{"formula": "In-Ga-Zn oxide (amorphous, 3:1:2 metal atomic ratio)", "case": "H atom (neighbours Ga at 1.65 Å (which has 4 O), In at 2.38 Å (3 O); nearest O at 2.71 and 2.73 Å) at an O vacancy holding one H (charge 0; as H on metal; the missing O was bonded to 2 In and 1 Ga; nearest metals Ga at 1.8 Å, In at 2.4 Å, In at 2.5 Å, Ga at 3.1 Å and Zn at 3.2 Å)", "xc": "HSE06 on r²SCAN geometries", "remark": "not checked against measurements; a learned potential made the glass; it may ionize in a larger cell; this form is never the stable one in HSE06", "Fermi contact term of the ¹H hyperfine interaction [MHz]": 90, "smallest-magnitude principal value of the ¹H hyperfine tensor [MHz]": 84.0, "principal ¹H hyperfine coupling constant of intermediate magnitude [MHz]": 86.0, "largest-magnitude principal value of the ¹H hyperfine tensor [MHz]": 99.0}
{"formula": "pristine (0001) face of the α polymorph of Al₂O₃", "case": "ordered monolayer of the carboxylic acid C7H5F9O2 (R-COOH → RCOO* + H*, R = 1H,1H,2H,2H-perfluorohexyl, H* on a surface anion), 2.56 molecules per nm², 1 per cell", "xc": "rev-vdW-DF2", "remark": "includes a rearrangement of the surface", "no. of gauche bonds in tails [per cell]": 0, "mean number of adsorbate–substrate bonds [per molecule]": 2, "bond length ⟨r(O_mol–Al_surf)⟩ [Å]": 1.86}
{"formula": "bare W(110)", "case": "band of the symmetric W-O stretch of O bonded to C and two W (mixed with the Mo-C stretch of C bonded to Mo and O; 2 modes per cell) at the reacting site after the step Mo(CO)6 → Mo(CO)5* + CO*, 1.1 nm² cell", "xc": "PBEsol", "remark": "the product may have lower forms", "⟨d⟩ of the stretching bonds [Å]": 2.116}
{"formula": "wurtzite AlN with In on 12.5% of the cation sites and Gd on 12.5% of the cation sites", "case": "stress-free, one quasi-random Al36In6Gd6N48 cell, lowest unconstrained path found for polarization reversal in 48 formula units", "xc": "r²SCAN", "remark": "not checked against measurements", "polarisation switching barrier [meV per formula unit]": 69.1}